DFT results

The (010) surface of Sr3Pd2As3 (space group Cmcm) (11.2 Å film) was studied in PBEsol, where its electron work function equals 3.3 eV. Al1 B3 N4 (11-20) (space group R3m) (thickness t = 4.0 Å) was studied in HSE12 (remark: doubtful: it includes the strain energy of another functional's geometry), where its surface energy per unit area equals 2.0 J/m2. Within r2SCAN, Ca3ZnPS2Cl (space group Immm) is found to have an average volume per atom of 22 Å3/atom. A neutral Hf vacancy (6-fold site) in Hf2Pd (space group Fd-3m) (24-atom cell, Pd-rich) was studied in TM (remark: doubtful: it includes the strain energy of another functional's geometry), where its defect formation enthalpy ΔHf equals 2.4 eV. C replacing N (site 1 of 5) in ordered Hf0.75Ti0.25N (space group C2/m) (1 in every 24 substituted) was studied in PBEsol, where its substitution energy equals 1.6 eV. Mg2 Y1 (space group I41/amd) was studied in mBEEF, where its theoretical electronic band gap equals 0.0 eV. A neutral Ga self-interstitial in As1 Ga4 P1 Sb2 (space group Amm2) (32 atoms per supercell) was studied in PBEsol, where its theoretical energy gap between occupied and unoccupied states equals 0.000 eV. Nb2 Ru5 Ti3 (space group P4/mmm) was studied in PBEsol, where its formation energy from the elements equals -0.5 eV atom⁻¹. Within LDA, Hf1 N5 Nb1 Zr3 (0 1 0) (space group Imm2) (thickness t = 6.8 Å) (remark: doubtful: it includes the strain energy of another functional's geometry) is found to have a surface energy per unit area of 1.8 J/m2. Co3 Ni2 Ru3 (space group Pmm2) was studied in PBEsol, where its magnetic moment equals 0.6 μB per atom. Within r2SCAN+rVV10, a sheet of CoAlCl6 is found to have a CBM depth below vacuum of 5.5 eV. Within LDA, As2 Hf1 Mg1 (11-20) (space group R-3m) (thickness t = 7.6 Å) is found to have a valence band maximum below the vacuum level of 4.7 eV. The (11-20) surface of Y2PTe (space group P63/mmc) (4.1 Å film) was studied in LDA, where its electron work function equals 3.9 eV. Within r2SCAN, a neutral Al vacancy (3-fold site) in LuAl3C3 (space group P63/mmc) (56-atom cell, from the pure elements) is found to have a defect formation enthalpy ΔHf of 5.5 eV. Within HSE06, Cd1 Hg1 Mg4 S4 Se2 (space group Pm) is found to have a CBM effective mass of 0.19 m_e. Within SOGGA, Cd1 Mg1 Se1 Te1 (space group I212121) (remark: doubtful: it includes the strain energy of another functional's geometry) is found to have a formation energy from the elements of -0.7 eV atom⁻¹. Within MS0, Ag2 Co1 Ir1 Te4 (space group P2/m) (remark: doubtful: it includes the strain energy of another functional's geometry) is found to have an E_mix (ref. AgIrTe2 and AgCoTe2, both R-3m) of 5.901 meV per atom. Within r2SCAN, Ba2PdAu6Si (space group R-3m) is found to have a density of states N(E) averaged over approximately EF ± 0.4 eV of 0.365 states/eV per atom. Within PBEsol, Co4 Ge6 Zr1 (1 0 0) (space group I-42m) (thickness t = 9.2 Å) is found to have an electron work function of 4.5 eV. ordered Sn0.45Ge0.15Si0.4 (space group C2) was studied in PBEsol (remark: doubtful: it relaxed to a cell whose proportions differ from the given one's by over 8%), where its theoretical electronic band gap equals 0.0 eV. Within sX-LDA, Ge2Si13C (space group Cm) (remark: doubtful) is found to have a theoretical widest band gap in the vicinity of the Fermi level of 0.202 eV and a theoretical energy gap between occupied and unoccupied states of 0.202 eV. The (100) surface of TiMo (space group Pmmn) (11.1 Å film) was studied in HSE06, where its electron work function equals 4.5 eV. Al1 Ru4 Ti5 (space group P4/mmm) was studied in PBEsol, where its single-crystal elastic constant C33 equals 259.6 GPa, its single-crystal elastic constant C44 equals 97.26 GPa, its polycrystalline Poisson's ratio ν (Hill average) equals 0.287, its longitudinal acoustic velocity (polycrystalline average) equals 6.530 km s⁻¹, its polycrystalline shear wave velocity equals 3.568 km s⁻¹ and its elastic-constant Debye temperature TD equals 486.7 K. Within PBEsol, Rh replacing Co (next to 4 Ag, 5 Co and 3 Cu) in Ag1 Co3 Cu2 (space group Cm) (1 in every 18 substituted) is found to have an a of 13.31 Å, a lattice constant b of 2.570 Å, a length of lattice vector c of 4.447 Å, a mean dopant–neighbour distance over the 12 closest atoms of 2.603 Å and a relative change in volume per atom of 0.926 %. Within r2SCAN, Ag1 Br1 H3 N1 (0 1 0) (space group P21/m) (thickness t = 14.8 Å) is found to have a valence band maximum below the vacuum level of 5.4 eV. Mg2 Sc1 Zn1 (1 1 0) (space group P4mm) (thickness t = 17.8 Å) was studied in HSE06 (remark: doubtful: it includes the strain energy of another functional's geometry), where its surface energy per unit area equals 0.9 J/m2. Within HISS, Cd1 Cl6 In1 Rb1 (11-20) (space group P312) (thickness t = 13.3 Å) (remark: doubtful: it includes the strain energy of another functional's geometry) is found to have a surface energy per unit area of 0.2 J/m2. Ga1 Ru4 Zr3 (space group C2/m) was studied in PET-MAD-S 1.6 (machine-learned potential), where its average volume per atom equals 16 Å3/atom. Mn3Co (space group Fm-3m) was studied in PBEsol (remark: doubtful), where its minimum optical phonon frequency ω_min at the Γ point (imaginary modes negative) equals 236.1 1/cm. Ca2 Ge1 Si3 Zn4 (space group P-4m2) was studied in r2SCAN, where its density of states N(E) averaged over approximately EF ± 0.4 eV equals 0.174 states/eV per atom. Within HISS, Cu2 Hf1 S3 (0 1 0) (space group P21/m) (thickness t = 9.1 Å) is found to have a CBM depth below vacuum of 4.6 eV. Within HSE06, Au1 In2 Ni2 (1 0 1) (space group P4/mbm) (thickness t = 12.0 Å) is found to have an electron work function of 4.3 eV.